Computed values

Crystal & Symmetry & Functional & Formation energy from the elements [eV atom⁻¹] & measured \\
\hline
Pt$_{2}$PbO$_{4}$ & P-1, No. 2 & DFT-r2SCAN & -0.86 & - \\
MgSrH$_{4}$ & Cmc2$_{1}$, No. 36 & DFT-r2SCAN & -0.49 & - \\
SnBi$_{2}$Te$_{4}$ & R-3m, No. 166 & r2SCAN+rVV10 & -0.28 & formation enthalpy -170.5 kJ/mol (298 K, EMF) \\
Al$_{7}$Cu$_{24}$Ge & Imm2, No. 44 & DFT-r2SCAN & -0.17 & - \\
Sc$_{5}$Sb$_{4}$S & I4/m, No. 87 & DFT-r2SCAN & -1.28 & - \\
Al$_{13}$Mn$_{2}$ & P-1, No. 2 & DFT-r2SCAN & -0.06 & - \\
Nb$_{3}$Rb$_{2}$Cl$_{9}$ & C2/m, No. 12 & DFT-r2SCAN & -1.78 & - \\
AgScP2Se6 & P-31c & r2SCAN+D4 & -0.64 & - \\